hexagonal Ru9Ir (P-6m2, hexagonal) by GFN1-xTB (tight binding) → shear modulus (Hill average) 137.8 GPa, Young's modulus (Hill average) 339.8 GPa, elastic constant C11 407.7 GPa, elastic constant C12 110.2 GPa, elastic constant C13 106.8 GPa, elastic constant C33 445.7 GPa
rhombohedral Pd5In (R32, rhombohedral), neutral vacancy on the Pd sublattice (next to 3 In and 9 Pd), 24-atom cell by rev-vdW-DF2 → density of states within about 0.4 eV of the Fermi level 0.945 states/eV per atom
orthorhombic CdSn2S3 (Imm2, orthorhombic) by LDA → density of states within about 0.2 eV of the Fermi level 0.047 states/eV per atom
Mg3La4Y (P4/mmm), Sr substituting for La (13-fold site), 1 in 16 by r²SCAN → substitution energy 0.4 eV